r2SCAN+rVV10 run on NaTaMoO6 (Cm) finished: volume = 13.3 Å^3/atom
PBE run on Lu3Mg3RhPd2 (P-62m) finished: mass density = 8.13 g/cm³, E_hull (compound itself excluded from the hull) = 10 meV atom⁻¹, cohesive energy per atom = 4.00 eV per atom, total density of states (TDOS) at E_F = 0.57 per eV per atom
PBEsol run on MoTc2Si2 (I4mm) finished: ΔE_f = -0.40 eV per atom
isotropic Eliashberg theory in PBEsol run on LiBeB (P21/m) finished: T_c (isotropic Migdal–Eliashberg) = 0.0 K
HSE06 run on K2NaBF6 (Fm-3m) (remark: without LO-TO splitting) finished: ω_max(Γ) = 608 cm^-1
r²SCAN run on NiSi4P3 (Pmmn), non-spin-polarized finished: volume = 17.9 Å^3/atom
r²SCAN run on K2NaB3O6 (C2/c) (remark: without LO-TO splitting) finished: ω_max(Γ) = 1557 cm^-1
r2SCAN+D3 run on BaGa3SCl3 (Pm-3m) finished: net magnetization = 0.00 μB per atom
r2SCAN+rVV10 run on Ba3Bi5Sb4 (P4/mmm) finished: ΔE_f = -0.54 eV per atom
r²SCAN run on PbBiAuF8 (I-4) finished: ΔE_f = -1.95 eV per atom
a learned potential, Reuss's bound at 300 K, on a structure that the potential relaxed and DFT didn't run on Zr5Hg3Cd (I4mm) finished: Reuss bulk modulus at room temperature from a machine-learning interatomic potential = 102.9 GPa
r2SCAN+rVV10 run on Zn2SnSe4 (I-4) finished: Fröhlich electron–LO-phonon coupling constant α for the conduction band = 0.38, large-polaron binding energy E_p (electrons) = 9.8 meV, Fröhlich coupling constant for holes = 0.73, binding energy of the large hole polaron = 18.8 meV, mean LO-phonon energy E_LO = 26 meV, static dielectric constant ε_0 in the Fröhlich polaron model = 10.4
r²SCAN run on Na2O (Fm-3m) finished: mass density = 2.48 g/cm³, E_hull (compound itself excluded from the hull) = -383 meV atom⁻¹, cohesive energy per atom = 3.02 eV per atom; vs measured: density 2.36 g/cm³, cohesive energy 3.04 eV per atom (experimental atomization energy per formula unit)
r2SCAN+rVV10 run on NaSn2SbS4 (Cm) finished: volume = 24.8 Å^3/atom
r²SCAN run on Tm3ScTe6 (Fdd2) (remark: without LO-TO splitting) finished: ω_max(Γ) = 208 cm^-1
phonons alone in PBEsol, at 300 K run on BaRu2P2 (I4/mmm) finished: electron mean free path at room temperature = 12.3 nm
r²SCAN run on Na2O2 (P42/mnm) finished: ε_inf = 2.17
r²SCAN run on Pd4PtHgSe (P4/mmm) finished: net magnetization = 0.00 μB per atom
r²SCAN run on Pb2CdF6 (Immm) finished: mass density = 7.49 g/cm³, E_hull (compound itself excluded from the hull) = 13 meV atom⁻¹, cohesive energy per atom = 3.85 eV per atom
r²SCAN run on Sr3SnS4 (Cmc21) finished: electron effective mass = 0.46 m₀
r2SCAN+rVV10, averaged at 300 K run on KCuP2Se5 (P21/c) finished: average hole effective mass = 2.69 m₀
r2SCAN+rVV10 run on Cs2Te (Pnma) finished: ΔE_f = -1.26 eV per atom; vs measured: formation enthalpy -361.42 kJ/mol (solution calorimetry)
anisotropic Eliashberg theory in r2SCAN run on LiCaPd2H6 (Fm-3m) finished: anisotropic Eliashberg T_c (r2SCAN) = 1.4 K
r²SCAN run on LuReC2 (P63/mmc) finished: volume = 11.5 Å^3/atom